{"compound": "tetragonal Cu₇Au₅", "space_group": "P4/mmm", "system": "(113) surface", "method": "DFT (r2SCAN)", "work function φ [eV]": 4.95}
{"compound": "orthorhombic Ir₂Zn₂B", "space_group": "Cmcm", "method": "DFT (r2SCAN)", "formation energy of the most stable exchange antisite pair [eV]": 1.43}